reaction Ru(CO)₃(N₂)(g) → Ru(CO)₂(N₂)(g) + CO(g)
functional: PBE0-D3(BJ)//ωB97X-D3(BJ)
remark: not checked against measurements
D_0: 1.80 eV